Simulation summary

When SnLiP (space group P6₃mc) is calculated with r²SCAN+rVV10, the ρ is 3.65 g/cc, the decomposition energy ΔEd (compound minus competing phases) is 100 meV/atom and the E_coh is 3.19 eV per atom.
We ran DFT (r2SCAN) on laihunite (Fe₃Si₂O₈) and found that its ρ is 4.14 g/cc, its decomposition energy ΔEd (compound minus competing phases) is 88 meV/atom and its E_coh is 5.73 eV per atom. In the lab, Fe3Si2O8 (P21/c) shows a density of 3.967 g/cm³ (laihunite, directly measured, natural mineral).
When TaMg₂N₃ (space group Cmc2₁) is calculated with r²SCAN+rVV10, the ρ is 5.75 g/cc, the decomposition energy ΔEd (compound minus competing phases) is 81 meV/atom and the E_coh is 5.69 eV per atom.
We ran DFT (r2SCAN) on defect chalcopyrite ZnGa2Te4 (space group I-4) and found that its ρ is 5.51 g/cc and its E_coh is 2.79 eV per atom. Measurements on ZnGa2Te4 (I-4) find a density of 5.67 g/cm³ (defect chalcopyrite, structure type marked uncertain).
We ran DFT (r2SCAN) on Zr₅Si₂Bi₂ (space group Cmce) and found that its ρ is 7.93 g/cc, its decomposition energy ΔEd (compound minus competing phases) is -25 meV/atom, its E_coh is 5.46 eV per atom and its Fermi-level density of states is 0.65 per eV per atom.
We ran DFT (r2SCAN) on ordered Zr₁₃.₅Ti₀.₅Te₁₃ (space group P-6m2) and found that its ρ is 7.39 g/cc, its decomposition energy ΔEd (compound minus competing phases) is 60 meV/atom, its E_coh is 4.97 eV per atom and its Fermi-level density of states is 0.16 per eV per atom.
When AlNi₄Ce (space group Cmmm) is calculated with DFT (r2SCAN), the ρ is 7.92 g/cc, the decomposition energy ΔEd (compound minus competing phases) is -8 meV/atom, the E_coh is 4.82 eV per atom and the Fermi-level density of states is 1.00 per eV per atom.
When ordered ZnTe₀.₈Se₀.₂ (space group I-4) is calculated with r²SCAN+rVV10, the ρ is 5.66 g/cc, the decomposition energy ΔEd (compound minus competing phases) is 9 meV/atom and the E_coh is 2.70 eV per atom.
When Sc₁₆BiGe₁₅O₅₆ (space group R-3m) is calculated with DFT (r2SCAN), the ρ is 5.36 g/cc, the decomposition energy ΔEd (compound minus competing phases) is 38 meV/atom and the E_coh is 5.94 eV per atom.
When LiSr2Ga7 (space group P-4m2) is calculated with DFT (r2SCAN), the ρ is 5.34 g/cc, the decomposition energy ΔEd (compound minus competing phases) is 17 meV/atom, the E_coh is 2.98 eV per atom and the Fermi-level density of states is 0.26 per eV per atom.
We ran r²SCAN+rVV10 on indium tellurate (In₂TeO₆) (space group P321) and found that its ρ is 6.82 g/cc, its decomposition energy ΔEd (compound minus competing phases) is -91 meV/atom and its E_coh is 4.42 eV per atom.
When MoMgLa₂O₆ (space group P-1) is calculated with r²SCAN+U, the ρ is 6.47 g/cc and the decomposition energy ΔEd (compound minus competing phases) is -6 meV/atom.
We ran r²SCAN+rVV10 on AlZn₂O₂N (space group Pca2₁) and found that its ρ is 5.04 g/cc, its decomposition energy ΔEd (compound minus competing phases) is 47 meV/atom and its E_coh is 4.64 eV per atom.
We ran DFT (r2SCAN) on magnesium pyrosulfate (MgS₂O₇) (space group P2₁2₁2₁) and found that its ρ is 2.52 g/cc, its decomposition energy ΔEd (compound minus competing phases) is 27 meV/atom and its E_coh is 4.52 eV per atom.
We ran r²SCAN+rVV10 on Cs2Al2O3(O2) (space group Cm) and found that its ρ is 4.36 g/cc and its E_coh is 5.04 eV per atom.
When GaInCu₂Te₄ (space group I-4) is calculated with r²SCAN+rVV10, the ρ is 6.02 g/cc, the decomposition energy ΔEd (compound minus competing phases) is 4 meV/atom and the E_coh is 3.30 eV per atom.